Simulation summary

We ran DFT-r2SCAN on MnNi15Cu4 (P-1) and found that its E_f is 0.00 eV/atom.
When BaRa2K2O4 (R-3m) is calculated with HSEsol, the E_f is -1.97 eV/atom.
When Sc2Hf3N6 (C2/m) is calculated with DFT-r2SCAN, the E_f is -1.95 eV/atom.
We ran r²SCAN+rVV10 on Sn2Pb3Nb3Ti6K (C2/m) and found that its E_f is -0.26 eV/atom.
We ran DFT-r2SCAN on In2Ru3Hf2 (I4/mmm) and found that its E_f is -0.52 eV/atom.
We ran DFT-r2SCAN on Fe4CaSi2 (P42/mnm) and found that its E_f is -0.19 eV/atom.
When Hf7Al16NiO40 (P1) is calculated with r²SCAN0, the E_f is -3.32 eV/atom.
We ran DFT-r2SCAN on Ru6Dy2Ca3NaSi6 (P4mm) and found that its E_f is -0.76 eV/atom.
We ran r²SCAN+rVV10 on Cs8(SH)4(SeH)3F (Pm) and found that its E_f is -1.07 eV/atom.
We ran DFT-r2SCAN on Rb2ZrTi2O7 (P21/m) and found that its E_f is -3.06 eV/atom.
We ran r²SCAN+rVV10 on La38As31Te10 (C2/m) and found that its E_f is -1.81 eV/atom.
We ran r²SCAN+U on V8Ti7BO28 (P1) and found that its E_f is -2.81 eV/atom.
We ran DFT-r2SCAN on CoMgGe (P4/nmm) and found that its E_f is -0.21 eV/atom.
We ran DFT-r2SCAN on Nb2O5 (P42/m) and found that its E_f is -2.82 eV/atom. Experiment gives Nb2O5 (phase not stated) a formation enthalpy of -455.2 kcal/mol, or -2.82 eV/atom (298 K, combustion calorimetry).
We ran DFT-HSE06 on Ta8Hf2Sc5CuO32 (C2) and found that its E_f is -3.18 eV/atom.
We ran DFT-r2SCAN on Sc3CO2 (C2/c) and found that its E_f is -2.56 eV/atom.
We ran r²SCAN+U on Ti6Cu6Sr7O17S6 (Immm) and found that its E_f is -2.56 eV/atom.
We ran DFT-r2SCAN on YFe4P12 (Im-3) and found that its E_f is -0.54 eV/atom.
We ran DFT-r2SCAN on Ta5Si8 (I4/mcm) and found that its E_f is -0.20 eV/atom.
When InBe2LiSe4 (I-4) is calculated with DFT-HSE06, the E_f is -0.94 eV/atom.
We ran r²SCAN+rVV10 on 3R-TaS2 (R3m) and found that its E_f is -1.21 eV/atom. Measurements on TaS2 (phase not stated) find a formation enthalpy of -354 kJ/mol (298.15 K).
When chalcopyrite CuBSe2 is calculated with DFT-r2SCAN, the E_f is -0.19 eV/atom.
We ran r²SCAN+rVV10 on Sr7Na2O8 (P-3m1) and found that its E_f is -2.74 eV/atom.
When InZnLa3S7 (P63) is calculated with r²SCAN+rVV10, the E_f is -1.90 eV/atom.